1. hydroxylated (-111) surface of monoclinic ZrO2 with 4.5 bridging OH groups per nm², F atom (bonded to B, and to Zr of the surface; accepting an H bond from O; one of 2 alike) of intact adsorbed BF3, surface coverage 0.75 nm⁻²: r2SCAN ΔSCF on r2SCAN+rVV10 geometries (remark: its lab check passed, but had no case like this; a bond of the surface opens) core-level F 1s binding energy (from the vacuum level of the adsorbate-free surface, calibrated to one measured line) 691.12 eV
2. α-cristobalite SiO2(101) surface with 4.9 single silanol groups per nm², band of the rock of CH3 bonded to Si (the 3rd highest in wavenumber of 4 such; one mode per cell) at the reacting site after the step O-H* + SiMe3Cl → O-SiMe2Cl* + CH4, 1.6 nm² supercell: r2SCAN+rVV10 (remark: the product may have lower forms) share of the named motion in the band 78 %
3. amorphous InGaZnO_x (In/Ga/Zn molar ratio 5/1/3), O atom (of a hydroxyl; neighbours In at 2.21 Å (which has 6 O), In at 2.24 Å (5 O), In at 2.37 Å (6 O); H at 0.992 Å; 0.99 Å from the defect) at interstitial H (charge +1; as a hydroxyl; nearest metals Ga at 2.5 Å, In at 2.6 Å, In at 2.6 Å, In at 2.9 Å and In at 3.1 Å): LAK ΔSCF on r2SCAN geometries (remark: a learned potential made the glass; without the cell's charged background, about 0.2 eV higher per unit of positive charge) core-level O 1s binding-energy shift (relative to its element's mean in the defect-free film) 1.55 eV
4. ordered Mg0.75Cd0.25Te in P-43m, no. 215, aluminum interstitial, ordered alloy, under the most favorable growth conditions for the defect, Δμ_Al = 0 eV relative to the elemental phase: r2SCAN+rVV10 with HSE06 band edges (remark: a lower state may be missing; not checked against measurements) formation energy with Fermi level at valence band top (charge +2) -0.38 eV, formation energy with Fermi level at valence band top (charge +1) 0.65 eV, formation energy with Fermi level at valence band top (charge -1) 5.58 eV, formation energy with Fermi level at valence band top (charge -2) 8.69 eV, formation energy with Fermi level in mid gap 2.02 eV
5. amorphous InGaZnO_x (In/Ga/Zn molar ratio 1/2/1), O atom (of a hydroxyl; neighbours Ga at 2.03 Å (which has 5 O), Zn at 2.04 Å (4 O), In at 2.16 Å (6 O); H at 0.994 Å; 0.99 Å from the defect) at interstitial H (charge +1; as a hydroxyl; nearest metals Zn at 2.4 Å, Ga at 2.5 Å, In at 2.7 Å, Zn at 2.8 Å and Zn at 2.9 Å), convolved with a 1 eV broadening function, energies calibrated on the observed peak of ZnO: LAK with a full core hole on r2SCAN geometries (remark: such values missed their lab check; a learned potential made the glass) onset of the O K-edge absorption (where the cross-section reaches 0.25 Mb) 534.28 eV, centroid of the O K-edge absorption (over 528 to 548 eV) 539.75 eV, peak energy of the O K-edge absorption (1st of 3 peaks) 536.9 eV, peak energy of the O K-edge absorption (2nd of 3 peaks) 538.4 eV, peak energy of the O K-edge absorption (3rd of 3 peaks) 540.8 eV
6. bare (110) face of InP, surface In atom (bonded to 3 P, and to O of the adsorbate; 0.4 Å below the adsorbate-free surface's top heavy atom) beside intact adsorbed hexafluoroacetylacetone (enol), surface coverage 0.68 nm⁻²: PBEsol ΔSCF on r2SCAN+rVV10 geometries (remark: its lab check passed, but had no case like this) core-level In 3d5/2 binding-energy shift (relative to the substrate's own line) -0.19 eV
7. CH2OH adsorbed on Ru(10-15) precovered with 2.4 Me-amd per nm², 1.69 nm² cell, Me-amd: N,N'-dimethylacetamidinate: r2SCAN+rVV10//rev-vdW-DF2 (remark: the same calculation in rev-vdW-DF2 missed its lab check on clean surfaces) formation energy (against CH4(g), H2O(g) and H2(g)) 0.84 eV
8. reactant complex of the gas-phase ligand exchange Ti(CH3)CpCl2 + Al(CH3)3 → Ti(CH3)2CpCl + Al(CH3)2Cl, calculated as a singlet: ωB97M-V//ωB97X-D3(BJ) (remark: not checked against measurements) enthalpy at 298 K relative to the separated reactants -43.2 kJ/mol
9. the gas-phase silylation Nb(CH3)3Cl2 + Si2H6 → Nb(SiH3)(CH3)2Cl2 + SiH3CH3: ωB97M-V//ωB97X-D3(BJ) Eckart tunneling factor at the highest transition state (100 °C) 1, Eckart tunneling factor at the highest transition state (200 °C) 1, Eckart tunneling factor at the highest transition state (300 °C) 1, Eckart tunneling factor at the highest transition state (400 °C) 1
10. Hf at an Ir site in a-Ir45Ta55, unweighted average over sites: DFT (r2SCAN) (remark: not checked against measurements; a learned potential made the glass; only 1 site gave a value; sites were chosen for an easy hop of the host's atom) binding energy to a neighbouring Ir vacancy (positive if they attract) -0.03 eV
11. cubic Y2O3 in Ia-3, no. 206, complex formed by a hafnium dopant on an yttrium site and a calcium dopant on an yttrium site, energetically preferred configuration in each charge state: DFT (r2SCAN) (remark: the supercell may bias an open shell's anisotropy; unreliable, as a carrier is only weakly bound; not checked against measurements) slope of the formation energy with tensile biaxial strain in the (001) plane (charge -1, Fermi level at the valence band top, minimum over orientations) 24 meV/%, slope of the formation energy with tensile biaxial strain in the (001) plane (charge -1, Fermi level at the valence band top, maximum over orientations) 35 meV/%, slope of the formation energy with tensile strain under uniaxial stress along [110] (charge -1, Fermi level at the valence band top, minimum over orientations) -3 meV/%, slope of the formation energy with tensile strain under uniaxial stress along [110] (charge -1, Fermi level at the valence band top, maximum over orientations) 27 meV/%
12. gaseous InClI, name: chloroiodoindium: G0W0@ωB97X-D3(BJ)//ωB97X-D3(BJ) (remark: not checked against measurements) binding energy of occupied level 1 (counted from the highest, with levels of like energy grouped) 8.7 eV, binding energy of occupied level 2 (counted from the highest, with levels of like energy grouped) 10.1 eV, binding energy of occupied level 3 (counted from the highest, with levels of like energy grouped) 11.2 eV, binding energy of occupied level 4 (counted from the highest, with levels of like energy grouped) 11.6 eV, binding energy of occupied level 5 (counted from the highest, with levels of like energy grouped) 12.0 eV, binding energy of occupied level 6 (counted from the highest, with levels of like energy grouped) 13.7 eV
13. unpassivated monoclinic HfO2(-111) surface, reaction Hf(NMe2)4 → Hf(NMe2)3* + NMe2* (dissociative adsorption), surface cell area 1.31 nm²: ωB97M-V//r2SCAN+rVV10 (remark: r2SCAN+rVV10 missed its lab check on barriers; a higher saddle may lie on the way; other bonds change too; the saddle covers only a later part of the step; the saddle covers only part of the step) reverse barrier 0.27 eV
14. β-Ga2O3 in C2/m, no. 12, complex formed by a vacancy on the oxygen sublattice and a nitrogen dopant on an oxygen site, O sites with 4 Ga ligands, mean bond length 2.01 Å, and 3 Ga ligands, mean bond length 1.87 Å, net spin moment 0 μB when the charge is +3 and 1 μB when it is +2: HISS (remark: a lower electronic state was found; the pair isn't bound at some charges; the host also self-traps holes; from an extrapolated curve; such barriers missed their lab check, and real ones can be far lower) Marcus capture barrier (hole capture at charge +2) 0.31 eV
15. the reaction CH3OH* → CH3O* + H* on Rh(211) precovered with 1.7 (EtCp) per nm², 1.78 nm² cell: RPBE//rev-vdW-DF2 (remark: not checked against measurements) reaction energy (each species adsorbed separately) -0.42 eV
16. P-4m2 Si3Ge doped with 1.5×10²¹ cm⁻³ Pb (12.5% of the Ge sites), atomically ordered alloy, neutral dopants on a regular lattice, r2SCAN cell of the dopant-free crystal, SOC off: LAK on r2SCAN geometries (remark: not checked against measurements) energy of the conduction valley at 0.33 of the way from Γ to Z relative to the band edge (undoped host) 0.156 eV, change on doping in the energy of the conduction valley at 0.33 of the way from Γ to Z relative to the band edge 0.103 eV
17. gas-phase reaction AlH2(C2H5) + H2 → AlH3 + C2H6: PW6B95-D3(BJ)//ωB97X-D3(BJ) (remark: the same calculation in ωB97M-V missed its lab check on activation energies) activation enthalpy at 298 K (from separated reactants, singlet path) 96.7 kJ/mol
18. CH2CHCHC* → CHCHCHC* + H* on Si-terminated HfSi(210) (b < c < a): optB88-vdW//rev-vdW-DF2 (remark: the same calculation in rev-vdW-DF2 missed its lab check) activation barrier from the adsorbed reactant 1.09 eV
19. rutile TiO2, complex formed by a magnesium dopant on a titanium site and a magnesium dopant on a titanium site, charge -1, spin 1/2, about C1 symmetry, nucleus: O with 1 O at 1.32 Å, 1 Mg at 2.07 Å and 1 Ti at 2.16 Å, with the most spin: PBEsol on HSE06 geometries (remark: this charge is never the stable one; the sign means little, as η is near 1) quadrupole coupling eQVzz/h of ¹⁷O -13.8 MHz
20. Ge(001)-2×1 surface without adsorbates, gain peak (mostly the Ge-H stretch of GeH bonded to three Ge) in the infrared difference spectrum (after less before, reacting groups only, field normal to the surface, 20 cm-1 line width) of the step GeH4(g) → GeH3* + H* (at the two atoms of one dimer (bare Ge and bare Ge)), 2.6 nm² supercell: r2SCAN+rVV10 (remark: the product may have lower forms) harmonic wavenumber 2045 cm-1
21. adatom of Au on the Se face of free-standing Janus 2H-WSSe monolayer: hybrid DFT (HSE06) (remark: a charge is only barely stable; such values missed their lab check) transition level above valence band (+1/0) 0.12 eV, transition level below conduction band (+1/0) 2.11 eV, transition level relative to the vacuum level (+1/0) -5.69 eV
22. β-Si3N4(0001) with 6.0 × 10¹⁴ OH/cm² and 6.0 × 10¹⁴ NH/cm², etch step (*N)2Si(OH)2 + H2O(g) → (*N)Si(OH)3 + *NH (H2O breaking the Si-N back bond, with a neighbouring group of the surface as the proton's relay; once the site has reacted with 1 H2O; the site also has a dative bond to *NH2), 1.50 nm² supercell: r2SCAN+rVV10 (remark: includes the relief of any strain from the step before; one edge is a state of the slab's back; other bonds change too; the surface is metastable, as it has a lower form) theoretical gap of the thin slab with its surface states (with the products adsorbed) 4.65 eV
23. C in Fd-3m, Mg on C's site, net spin 3 μB at charge +1 and 2 μB at charge 0: DFT (r2SCAN) (remark: the carrier changes its orbital on the way; such barriers missed their lab check, and real ones can be far lower) classical capture barrier from the configuration-coordinate curves (hole capture at charge 0) 1.27 eV
24. gaseous ZnCl(NH2), name: amidochlorozinc: binary-encounter-Bethe (BEB) theory on Hartree-Fock orbitals with an ωB97M-V threshold (remark: this method missed its lab check) peak total electron-impact ionization cross section 8.42 Å²